{"compound": "TaW5Mo", "space_group": "Fmm2", "method": "hybrid DFT (HSE06)", "remark": "doubtful: it includes the strain energy of another functional's geometry", "formation energy from the elements [eV/atom]": -0.03}
{"compound": "ilmenite-type calcium metastannate", "method": "DFT (LDA)", "remark": "doubtful: it includes the strain energy of another functional's geometry", "formation energy from the elements [eV/atom]": -2.62}
{"compound": "La3 Ni4 O10 Y1", "space_group": "Pm, no. 6", "method": "hybrid DFT (HSE06)", "formation energy from the elements [eV/atom]": -2.52}
{"compound": "Ni6 Si6 Zr1", "space_group": "P6/mmm, no. 191", "method": "DFT (PBEsol)", "formation energy from the elements [eV/atom]": -0.67}
{"compound": "Pd1 Te6 V2", "space_group": "C2/m, no. 12", "system": "two-dimensional (2D) nanosheet, number of layers: 1", "method": "r2SCAN+D3(BJ)", "formation energy from the elements [eV/atom]": -0.27}
{"compound": "B6 Nb2 Y1", "space_group": "P6/mmm, no. 191", "method": "PET-OMat-S (machine-learned potential)", "formation energy from the elements [eV/atom]": -0.69}
{"compound": "O4 Ta1 W1", "space_group": "Cm, no. 8", "method": "HSE06+D3(BJ)", "remark": "doubtful: it includes the strain energy of another functional's geometry", "formation energy from the elements [eV/atom]": -2.04}
{"compound": "Fe2 Pd5 Pt2", "space_group": "C2/m, no. 12", "method": "hybrid DFT (HSE06)", "remark": "doubtful: it includes the strain energy of another functional's geometry", "formation energy from the elements [eV/atom]": -0.32}
{"compound": "Al4 Au8 Ca3 Sr1", "space_group": "Imm2, no. 44", "method": "DFT (LDA)", "remark": "doubtful: it includes the strain energy of another functional's geometry", "formation energy from the elements [eV/atom]": -0.67}
{"compound": "Ti2SiAsTe2", "space_group": "P-4m2", "method": "rVV10", "formation energy from the elements [eV/atom]": -0.53}
{"compound": "Ni3 Pt1 Si4", "space_group": "P21/m, no. 11", "method": "DFT (PBEsol)", "formation energy from the elements [eV/atom]": -0.62}
{"compound": "alpha-LaS2", "space_group": "P21/c", "method": "hybrid DFT (HSE06)", "formation energy from the elements [eV/atom]": -2.06, "expt.": "LaS2 (phase not stated): formation enthalpy -656 kJ/mol, or -2.27 eV/atom (298 K)"}